DFT-r2SCAN gives the (10-10) surface plane of SnNi<sub>2</sub>Zr (#194) (7.3 Å thick layer) a work function of 3.87 eV. rVV10+SOC gives the (010) surface plane of ReUB<sub>4</sub> (#65) (4.6 Å thick layer) a work function of 3.58 eV. DFT-r2SCAN predicts that the (001) surface plane of Zn<sub>3</sub>Rh<sub>2</sub>Ca<sub>4</sub> (#12) (13.1 Å thick layer) has a work function of 2.80 eV. DFT-PBEsol predicts that the (110) surface plane of cesium hexachlororuthenate(IV) (#225) (3.6 Å thick layer) has a work function of 5.43 eV. DFT (LDA) predicts that the (0001) surface of Ca2Pd6Sn (P-3m1) (17.9 Å film) has a work function of 5.00 eV. DFT-PBEsol predicts that the (110) surface plane of PtFeHf<sub>2</sub>Sb<sub>2</sub> (#122) (10.9 Å thick layer) has a work function of 4.14 eV. DFT-PBEsol gives the (110) surface plane of MgCa<sub>4</sub> (#114) (5.0 Å thick layer) a work function of 2.71 eV. DFT (LDA) gives the (110) surface plane of Zn<sub>4</sub>AgBa<sub>5</sub> (#123) (11.3 Å thick layer) a work function of 1.20 eV. DFT-r2SCAN gives the (11-20) surface of Mn2AuN (R-3m) (5.7 Å film) a work function of 4.37 eV. HSE12s gives the (100) surface plane of InAu<sub>8</sub> (#12) (8.6 Å thick layer) a work function of 4.91 eV. DFT-r2SCAN gives the (110) surface plane of Al<sub>3</sub>Fe<sub>4</sub>Ta (#123) (8.3 Å thick layer) a work function of 4.52 eV. DFT-HSE06 gives the (110) surface of MgLaAgIn (F-43m) (12.9 Å film) a work function of 3.52 eV. DFT (LDA) gives the (110) surface plane of Fe<sub>3</sub>Ti<sub>2</sub>Zr (#123) (8.4 Å thick layer) (remark: doubtful) a work function of 4.49 eV. rMS-RPBEl predicts that the (110) surface of ScTiIrNi (F-43m) (8.8 Å film) has a work function of 3.66 eV. v2-sregTM predicts that the (001) surface plane of θ-Ga<sub>2</sub>Cu (#123) (17.3 Å thick layer) has a work function of 4.79 eV. r²SCAN+SOC predicts that the (001) surface plane of Au<sub>2</sub>Nb (#139) (12.1 Å thick layer) has a work function of 4.43 eV.